DFT results

Crystal & Symmetry & Case & Functional & Remark & Result \\
\hline
gas-phase reaction Al(CH3CH(CH3)O)(C2H5)2 → AlH(CH3CH(CH3)O)(C2H5) + C2H4 & - & - & optB88-vdW//PBE0-D3(BJ) & the same calculation in ωB97M-V missed its lab check on main-group barriers & enthalpy of activation at 298 K for a single step 127.6 kJ mol⁻¹ \\
bare TiN(100) & - & full inhibitor layer of butylphosphonic acid (bound by BuPO3H2 → PC4H10O3* + ½ H2), 1.78 nm² cell, 5.6 molecules per nm² & r2SCAN+rVV10 & its electronic state is in doubt & maximum pinhole diameter after loss of the most weakly bound molecule 1.9 angstrom; van der Waals surface coverage 1; diameter of the largest gap in the layer 0.0 angstrom; mean height of the topmost atoms of the molecules above the surface 8.7 angstrom \\
Hf(NMe2)4 adsorbed on Si0.5Ge0.5(100), with OH on each dimer's Si and H on its Ge, on alternate sides of the row & - & coverage 0.82 per nm², reacted: HfC8H25N4 (with H from the surface, on O) & r2SCAN+rVV10 & not checked against measurements; one random arrangement of the alloy; other products may be lower & ΔE$_{ads}$, reactive, from the gas phase (exothermic < 0) -2.48 eV \\
Mo(110) + 5.4 Cl nm⁻² (terrace) & - & etch step *MoCl2 + *Cl → MoCl3(g) (the Mo is an adatom, and takes Cl from the terrace), 1.12 nm² cell & r2SCAN+rVV10 & not checked against measurements & reaction energy to the adsorbed product in its lowest form found 0.42 eV \\
3C-SiC & F-43m & niobium-for-carbon substitution ($\mathrm{Nb_{C}}$), charge +1, Nb relaxed off the site, no free-carrier scattering, 1e20 defects/cm³ & HSE06 (partly with r2SCAN force constants) + T-matrix and Boltzmann transport & the same calculation in r2SCAN missed its lab check on dopants that give free carriers; the defect's scattering is probably a little low; may not be converged in the phonon mesh; from a small supercell, whose images affect the defect strongly & κ$_L$ reduction at 300 K 69 %; extra thermal resistivity at T = 300 K 4.2 m K/kW \\
otherwise H-passivated Si(001)-2×1 surface & - & reaction SiHCl3(g) → SiHCl2* + Cl* (dissociative adsorption) at the two atoms of one dimer (bare Si and bare Si), 2.36 nm² cell & transition-state theory on rev-vdW-DF2//r2SCAN+rVV10 & r2SCAN+rVV10 missed its lab check on barriers & log10(rate/s⁻¹) per free site from the gas at 1 Torr, 400 °C 1.9; log10(rate/s⁻¹) per free site from the gas at 1 Torr, 600 °C 1.8; log10(rate/s⁻¹) per free site from the gas at 1 Torr, 800 °C 1.8; log10(rate/s⁻¹) per free site from the gas at 1 Torr, 1000 °C 1.8; log k (base 10, s⁻¹) referenced to the adsorbed state, T = 400 °C 10.4; log k (base 10, s⁻¹) referenced to the adsorbed state, T = 600 °C 10.7 \\
Al$_7$BN$_8$ & Cm & tantalum-for-aluminum substitution ($\mathrm{Ta_{Al}}$), an ordered alloy, on the 4b site with 4 N neighbours at a mean 1.90 Å, with the pure elements as reservoirs & rev-vdW-DF2 with HSE06 band edges & not checked against measurements & defect formation energy at mid-gap 2.18 eV; favored charge state for the Fermi level at the gap center 2 e \\
amorphous SiO$_2$ film surface with an areal OH density of 4.1/nm² & - & reaction O-H* + HfCp2Cl2 → O-Hf(C5H5)2Cl* + HCl (HfCp2Cl2 = dichlorobis(cyclopentadienyl)hafnium), 1.45 nm² cell, gas at 10 Pa & transition-state theory on ωB97M-V//r2SCAN+rVV10 & r2SCAN+rVV10 missed its lab check on sticking probabilities; a lower path may exist; one patch of a glass that a learned potential made; the adsorbed and transition states count from slightly different forms of the surface; the slab has a lower form & log10(r$_{net}$ / s⁻¹) per site at 150 °C, competing reactions neglected 0.8; log10(r$_{net}$ / s⁻¹) per site at 250 °C, competing reactions neglected 0.9; log10(r$_{net}$ / s⁻¹) per site at 350 °C, competing reactions neglected 0.3; log10(r$_{net}$ / s⁻¹) per site at 450 °C, competing reactions neglected -0.2 \\
surface-hydroxylated m-HfO$_2$(-111) (2.3 OH_t and 2.3 OH_br per nm²) & - & surface O atom (bonded to H and 2 Hf; donating an H bond to O; 0.6 Å below the surface's top heavy atom; one of 3 alike) & PBEsol ΔSCF on r2SCAN+rVV10 geometries & its lab check passed, but had no case like this & vacuum-referenced O 1s core-level binding energy calibrated against one experimental peak 536.25 eV; O 1s binding energy shift relative to the substrate peak 0.90 eV \\
a-InGaZnO$_4$ at a low density of 4.75 g/cm³ & - & O atom (neighbours Ga at 1.81 Å (which has 4 O), In at 2.04 Å (4 O), Zn at 2.40 Å (5 O); 3.43 Å from the defect) at an O vacancy (charge 0; the missing O was bonded to 1 In and 2 Zn; nearest metals In at 2.0 Å, Zn at 2.2 Å, Zn at 2.6 Å, Ga at 3.1 Å and Ga at 3.3 Å) & HSE06 ΔSCF on r2SCAN geometries & not checked against measurements; a learned potential made the glass; includes a lasting rearrangement of the glass & O 1s core-level shift (CLS) from the mean O binding energy in the pristine film -0.81 eV \\
BrF$_3$ + F channel of gas-phase BrF$_4$ dissociation & - & - & ωB97M-V//ωB97X-D3(BJ) & not checked against measurements & bond dissociation energy at 0 K 1.07 eV \\
zincblende GaN with 8.33% La cation substitution & - & stress-free, one quasi-random Ga44La4N48 cell & r2SCAN+rVV10 & not checked against measurements; sensitive to the k-mesh or electronic state & relative energy with respect to the wurtzite phase 17.3 meV per formula unit \\
amorphous Ta$_2$O$_5$ film surface with an areal OH density of 4.7/nm² & - & bis(ethylcyclopentadienyl)ruthenium adsorbed on a full inhibitor layer of acetic acid (bound by AcOH + OH* → C2H3O2* + H2O; 3.9 per nm²), 1.27 nm² cell & transition-state theory on r2SCAN+rVV10 & not checked against measurements; one patch of a glass that a learned potential made; the slab has a lower form; with estimated vibrations & activation energy for molecular desorption from the Arrhenius equation at 250 °C 0.73 eV; log10 of the pre-exponential factor for molecular desorption in s⁻¹ at 250 °C 18.2; lg(k$_{des}$/s⁻¹), molecular desorption, T = 150 °C 9.5; lg(k$_{des}$/s⁻¹), molecular desorption, T = 250 °C 11.2; lg(k$_{des}$/s⁻¹), molecular desorption, T = 350 °C 12.3 \\
Hf(NH2)Cl adsorbed on Hf/N-terminated HfN(100) & - & - & rev-vdW-DF2 & the program warned about an electronic state & intra-adsorbate N–H bond length 1.03 angstrom \\
the reaction Al(CH3)3* + TiBr4* → Al(CH3)3Br* + TiBr3* on Al-terminated Al3Ti(110) & - & - & RPBE//rev-vdW-DF2 & this method puts whole depositions too far uphill; the program warned about an electronic state & reaction energy at infinite separation of the adsorbed species 0.09 eV \\
bilayer of WSSe (S-W-Se from the bottom) on MoSSe (Se-Mo-S from the bottom) in AbA CbC stacking & - & sites lettered from the bottom, anions in capitals, strained to a common lattice & optB86b-vdW & not checked against measurements & absolute VBM position (referenced to the vacuum above) -4.771 eV; conduction-band minimum (CBM) measured from the upper-surface vacuum level -3.788 eV \\